{"compound": "Li2(NH3)8Te2", "space_group": "P-1", "method": "r2SCAN+rVV10", "bulk modulus B [GPa]": 13}
{"compound": "SiAsS", "space_group": "#2", "method": "r2SCAN+rVV10", "bulk modulus B [GPa]": 24}
{"compound": "PbP2S6", "space_group": "#146", "method": "r2SCAN+rVV10", "bulk modulus B [GPa]": 23}
{"compound": "Ga2SiTe", "space_group": "I-42d", "method": "r2SCAN", "bulk modulus B [GPa]": 57}
{"compound": "CaV3O8", "space_group": "#12", "method": "r2SCAN+U", "bulk modulus B [GPa]": 70}
{"compound": "Li5GaF8", "space_group": "#65", "method": "r2SCAN", "bulk modulus B [GPa]": 50}
{"compound": "ZnBeGe2N4", "space_group": "#82", "method": "r2SCAN", "bulk modulus B [GPa]": 197}
{"compound": "δ-Y2S3", "method": "r2SCAN+rVV10", "bulk modulus B [GPa]": 74}
{"compound": "Hf2Zr3In3", "space_group": "P63/mcm", "system": "no spin", "method": "r2SCAN", "bulk modulus B [GPa]": 107}
{"compound": "Sn3Ge", "space_group": "P-4m2", "method": "r2SCAN", "bulk modulus B [GPa]": 48}
{"compound": "IrOs3Te8", "space_group": "#148", "method": "r2SCAN+rVV10", "bulk modulus B [GPa]": 141}
{"compound": "Ca4N2S", "space_group": "#62", "method": "r2SCAN+rVV10", "bulk modulus B [GPa]": 74}